Calculated properties

Within r2SCAN meta-GGA, Cr$_2$K$_2$NiSe$_6$ (space group C2/m, No. 12) is found to have a volume of 24.4 Å³/atom.
Within r2SCAN meta-GGA, CuRuZn (space group P4/nmm, No. 129) is found to have a unscreened plasma energy of free electrons of 5.22 eV, a least unscreened plasma energy over polarisations of 3.49 eV, a lowest plasmon of 13.43 eV, a plasmonic quality −ε1/ε2 at 633 nm of 0.17, a sunlight absorbed by an opaque piece of 35 % and a daylight through a 10 nm film of 13 %.
MgHfPtCu (space group F-43m) was studied in r2SCAN meta-GGA, where its interband ε2 (3 eV) equals 9.3 and its interband ε2 (5 eV) equals 10.
Within r2SCAN+rVV10, Sb2I2F11 (space group C2) is found to have a quadrupole coupling size (I) of 1853 MHz and a highest NQR line (I) of 494 MHz.
AgPt$_2$ (space group P$\bar{3}$m1, No. 164) was studied in r2SCAN meta-GGA, where its nearest neighbours (Ag–Ag) equals 2.77 Å and its nearest neighbours (Pt–Pt) equals 2.77 Å.
Within r2SCAN+rVV10, Cd$_4$PbTe$_5$ (space group Imm2, No. 44) is found to have a band centre from the valence band top (filled shells, Te 5s) of -10.88 eV, an electrons per atom (filled shells, Te 5p) of 4.9 and a band centre from the valence band top (filled shells, Te 5p) of -2.14 eV.
Within r2SCAN meta-GGA, La$_2$Si (space group P$\bar{6}$2m, No. 189) is found to have a plasma frequency of 1.43 eV, a rms Fermi velocity of 1.66 ×10⁵ m/s, a resistivity times mean free path of 43.3 ×10⁻¹⁶ Ω m², a lowest plasma frequency of 1.30 eV, a highest plasma frequency of 1.66 eV and a resistivity times mean free path along best axis of 31.0 ×10⁻¹⁶ Ω m².
Within r2SCAN meta-GGA, Mg$_3$Rh$_2$ (space group I4/mmm, No. 139) is found to have a nearest neighbours (Mg–Rh) of 2.62 Å.
Within r2SCAN+rVV10, BiSb$_4$Y$_5$ (space group R$\bar{3}$m, No. 166) is found to have an absorption of a small sphere in water (400 to 700 nm) of 12 μm²/μm³ and an absorption of a small sphere in water (700 to 1350 nm) of 4.4 μm²/μm³.
Fr2CrAs2 (space group Ibam) was studied in r2SCAN+rVV10, where its magnetisation equals 0.13 T and its spin polarisation at Fermi level equals 100 %.
Within r2SCAN meta-GGA, YMgAl3 (space group Cmcm) is found to have a field gradient Vzz (Y) of -4.42 ×10²¹ V/m², a field gradient's asymmetry (Y) of 0.28, a field gradient Vzz (Mg) of -0.71 ×10²¹ V/m², a field gradient's asymmetry (Mg) of 0.10, a quadrupole coupling size (Mg) of 3.41 MHz and a highest NQR line (Mg) of 1.02 MHz.
Within r2SCAN shifted to the HSE06 gap, MnNaS$_3$Ti (space group P$\bar{1}$, No. 2) is found to have a refractive index at long wavelengths of 2.65, an electronic permittivity of 7.04, a refractive index at 589 nm of 3.14, a birefringence at long wavelengths of 0.542, a birefringence at 589 nm of 1.527 and an onset of direct absorption at 1 per μm of 1.78 eV.
Within r2SCAN+rVV10, Bi$_2$CaIn (space group P4/mmm, No. 123) is found to have a states at the Fermi level of 0.40 per eV per atom.
Within r2SCAN meta-GGA, LaGaSi (space group Pmma) is found to have a field gradient Vzz (La) of 3.31 ×10²¹ V/m², a field gradient's asymmetry (La) of 0.98, a quadrupole coupling size (La) of 16.5 MHz, a highest NQR line (La) of 3.17 MHz, a field gradient Vzz (Ga) of 1.78 ×10²¹ V/m² and a field gradient's asymmetry (Ga) of 0.10.
Within r2SCAN meta-GGA, recoil-free γ-ray resonance absorption by iridium-193 in Ga$_9$Ir$_2$Sc$_3$ (space group Immm, No. 71) is found to have an isomer shift against Ir metal (Ir) of -0.68 mm/s.
La5Ir2Zn5 (space group C2/m) was studied in r2SCAN meta-GGA, where its mean Bader basin volume (La) equals 24.8 Å³, its mean Bader basin volume (Ir) equals 27.5 Å³ and its mean Bader basin volume (Zn) equals 24.0 Å³.
Cu$_2$Mg$_3$Ni (space group Cmmm, No. 65) was studied in r2SCAN meta-GGA, where its permittivity at 633 nm (ε1) equals -11 and its permittivity at 633 nm (ε2) equals 21.
Within r2SCAN meta-GGA, Au$_3$Pd$_6$Pt (space group Pbam, No. 55) is found to have a states at the Fermi level per eV per atom of its element (Pd 4d) of 1.16, a states at the Fermi level per eV per atom of its element (Pt 5d) of 1.43 and a states at the Fermi level per eV per atom of its element (Au 5d) of 0.26.
Within r2SCAN+U, Ba$_3$BiFe$_2$O$_9$ (space group P$\bar{3}$m1, No. 164) is found to have a formation energy of -2.16 eV/atom.
Bi$_2$Rb$_3$SmTe$_6$ (space group C2/m, No. 12) was studied in HSE06 hybrid DFT (remark: 4f levels left out), where its calculated least direct gap equals 2.45 eV.
SrCoO3 (space group Pna21) was studied in r2SCAN+U, where its formation energy equals -1.95 eV/atom.
F$_6$FrNiTl (space group Imma, No. 74) was studied in r2SCAN+U, where its magnetic moment equals 0.00 μB/atom.
Ca$_2$MnP$_2$ (space group Ibam, No. 72) was studied in r2SCAN meta-GGA, where its mean Bader basin volume (Ca) equals 14.4 Å³, its mean Bader basin volume (Mn) equals 12.9 Å³ and its mean Bader basin volume (P) equals 34.5 Å³.
Within r2SCAN meta-GGA, La$_2$Pt$_5$Zn$_3$ (space group Ibam, No. 72) is found to have a plasma frequency of 2.86 eV, a rms Fermi velocity of 4.78 ×10⁵ m/s, a resistivity times mean free path of 31.7 ×10⁻¹⁶ Ω m², a lowest plasma frequency of 2.23 eV, a highest plasma frequency of 3.60 eV and a resistivity times mean free path along best axis of 22.7 ×10⁻¹⁶ Ω m².
Within r2SCAN meta-GGA, B$_2$Fe$_2$Tb (space group I4/mmm, No. 139) is found to have a permittivity at 633 nm (ε1) of -0.05 and a permittivity at 633 nm (ε2) of 15.
CaCl$_8$Hg$_3$ (space group Cm, No. 8) was studied in r2SCAN+rVV10, where its field gradient Vzz (Ca) equals -2.67 ×10²¹ V/m², its field gradient's asymmetry (Ca) equals 0.75, its quadrupole coupling size (Ca) equals 2.64 MHz and its highest NQR line (Ca) equals 0.531 MHz.
Gd$_5$O$_{24}$Y$_{11}$ (space group P1, No. 1) was studied in r2SCAN meta-GGA, where its electrons per atom (filled shells, O 2p) equals 4.9 and its band centre from the valence band top (filled shells, O 2p) equals -1.50 eV.
Ru2PdPt3 (space group P4/mmm) was studied in r2SCAN meta-GGA, where its formation energy equals 0.01 eV/atom.
AuGeLa$_2$ (space group Fm$\bar{3}$m, No. 225) was studied in r2SCAN meta-GGA, where its volume equals 26.9 Å³/atom.
Within r2SCAN meta-GGA, La$_2$P$_4$Pd$_3$Zn (space group P$\bar{4}$m2, No. 115) is found to have a states at the Fermi level per eV per atom of its element (La 5d) of 0.29, a states at the Fermi level per eV per atom of its element (La 4f) of 0.12, a states at the Fermi level per eV per atom of its element (Pd 4d) of 0.30, a states at the Fermi level per eV per atom of its element (Zn 3d) of 0.013 and a states at the Fermi level per eV per atom of its element (P 3p) of 0.35.
Within r2SCAN+rVV10, Cl$_7$HS (space group P$\bar{1}$, No. 2) is found to have an electron density of states mass of 1.3 m_e, an effective density of conduction states at 300 K of 3.8e+19 per cm³, a distance to the next conduction band of 0.04 eV, a hole mass of 4.9 m_e, a hole density of states mass of 7.4 m_e and an effective density of valence states at 300 K of 5.1e+20 per cm³.
Within r2SCAN+rVV10, CaLa$_2$SrTe$_4$ (space group P2/m, No. 10) is found to have a states at the Fermi level per eV per atom of its element (Sr 4d) of 0.33, a states at the Fermi level per eV per atom of its element (Ca 3d) of 0.26, a states at the Fermi level per eV per atom of its element (La 5d) of 1.16, a states at the Fermi level per eV per atom of its element (La 4f) of 0.17, a states at the Fermi level per eV per atom of its element (Te 5s) of 0.003 and a states at the Fermi level per eV per atom of its element (Te 5p) of 0.066.